Simulation summary

Crystal & System & Functional & Remark & Result \\
\hline
gaseous SnCl(OH)2 & name: chlorodihydroxotin & ωB97M-V//ωB97X-D3(BJ) & not checked against measurements & vertical ionization energy 9.29 eV; IP_ad 8.29 eV; vertical electron affinity 2.58 eV; adiabatic electron affinity EA_ad 3.46 eV; first VDE of the corresponding monoanion 4.10 eV \\
gaseous TaClBr4 & name: tetrabromochlorotantalum & r2SCAN-D4//ωB97X-D3(BJ) & not checked against measurements & vertical ionization energy 9.68 eV; adiabatic IE with rearrangement upon ionization 9.20 eV; vertical electron affinity 2.26 eV; adiabatic electron affinity EA_ad 2.54 eV; first VDE of the corresponding monoanion 2.68 eV \\
gaseous BMe2(SiCl3) & name: dimethyl(trichlorosilyl)borane & B2GP-PLYP-D3(BJ)//ωB97X-D3(BJ) & not checked against measurements & vertical ionization energy 10.01 eV; IP_ad 9.09 eV; vertical electron affinity 0.32 eV; adiabatic electron affinity EA_ad 0.97 eV; first VDE of the corresponding monoanion 1.50 eV \\
gaseous AlMe2(NH2) & name: amidodimethylaluminium & CCSD(T)//ωB97X-D3(BJ) & - & vertical ionization energy 9.71 eV \\
gaseous IrI(CO)2 & name: dicarbonyliodoiridium & CCSD(T)//ωB97X-D3(BJ) & not checked against measurements & vertical ionization energy 9.30 eV; IP_ad 9.00 eV; adiabatic electron affinity EA_ad 2.24 eV \\
gaseous CuCp(PH3) & name: (cyclopentadienyl)(phosphine)copper & PBE0-D3(BJ)//ωB97X-D3(BJ) & not checked against measurements & vertical ionization energy 7.31 eV; IP_ad 7.13 eV \\
gaseous TiCp(OMe)2 & name: (cyclopentadienyl)dimethoxotitanium & B2GP-PLYP-D3(BJ)//ωB97X-D3(BJ) & not checked against measurements & vertical ionization energy 6.26 eV; IP_ad 6.13 eV \\
gaseous LuH2 & name: lutetium dihydride & ωB97M-V//ωB97X-D3(BJ) & not checked against measurements & vertical ionization energy 6.46 eV; IP_ad 6.39 eV; vertical electron affinity 0.83 eV; adiabatic electron affinity EA_ad 0.92 eV; first VDE of the corresponding monoanion 1.00 eV \\
gaseous tBuCl & name: tert-butyl chloride & PBE0-D3(BJ)//ωB97X-D3(BJ) & - & vertical ionization energy 10.45 eV \\
gaseous SiH2(OSiH3) & name: dihydrido(siloxo)silicon & ωB97M-V//ωB97X-D3(BJ) & not checked against measurements & vertical ionization energy 8.15 eV; IP_ad 6.95 eV; vertical electron affinity 0.78 eV; adiabatic electron affinity EA_ad 1.57 eV; first VDE of the corresponding monoanion 2.33 eV \\
gaseous CF2=CFCH=CH2 & name: 1,1,2-trifluoro-1,3-butadiene & B2GP-PLYP-D3(BJ)//ωB97X-D3(BJ) & - & vertical ionization energy 9.23 eV; IP_ad 8.85 eV; adiabatic electron affinity EA_ad -0.01 eV \\
gaseous BaMe & name: methylbarium & PBE0-D3(BJ)//ωB97X-D3(BJ) & not checked against measurements & vertical ionization energy 4.69 eV; IP_ad 4.66 eV; vertical electron affinity 0.71 eV; adiabatic electron affinity EA_ad 0.73 eV; first VDE of the corresponding monoanion 0.73 eV \\
gaseous CH3Br & name: bromomethane & ωB97M-V//ωB97X-D3(BJ) & - & vertical ionization energy 10.39 eV; IP_ad 10.29 eV \\
gaseous RhCp(OH2) & name: aqua(cyclopentadienyl)rhodium & B2GP-PLYP-D3(BJ)//ωB97X-D3(BJ) & not checked against measurements; spin-contaminated & vertical ionization energy 6.12 eV \\
gaseous Si(OMe)2(OtBu) & name: (tert-butoxo)dimethoxosilicon & B2GP-PLYP-D3(BJ)//ωB97X-D3(BJ) & not checked against measurements & vertical ionization energy 7.29 eV; IP_ad 5.71 eV; vertical electron affinity 0.33 eV; adiabatic electron affinity EA_ad 1.27 eV; first VDE of the corresponding monoanion 2.14 eV \\
gaseous HfClBr3 & name: tribromochlorohafnium & PBE0-D3(BJ)//ωB97X-D3(BJ) & not checked against measurements & vertical ionization energy 10.50 eV; IP_ad 10.34 eV; vertical electron affinity 0.81 eV; adiabatic electron affinity EA_ad 1.25 eV; first VDE of the corresponding monoanion 2.22 eV \\